We ran ωB97M-V//ωB97X-D3(BJ) on the gas-phase dissociative ionization e⁻ + Mo(allyl)(CO)2 → Mo(allyl)(CO)⁺ + CO + 2 e⁻ (remark: not checked against measurements; far from the other functionals; a ground state's spin is unsure) and found that its thermochemical onset at 0 K is 7.93 eV.
We ran CCSD(T)//ωB97X-D3(BJ) on the gas-phase dissociative electron attachment e⁻ + NH2 → NH⁻ + H (remark: not checked against measurements) and found that its thermochemical onset at 0 K is 3.63 eV.
We ran CCSD(T)//ωB97X-D3(BJ) on dissociative attachment (e + HI → I + H⁻, gas phase) (remark: not checked against measurements) and found that its thermochemical onset at 0 K is 2.24 eV.
When the gas-phase ion-pair formation e⁻ + PH2(SiH3) → PH(SiH3)⁺ (rearranged) + H⁻ + e⁻ is calculated with r2SCAN-D4//ωB97X-D3(BJ) (remark: not checked against measurements), the thermochemical onset at 0 K is 10.46 eV.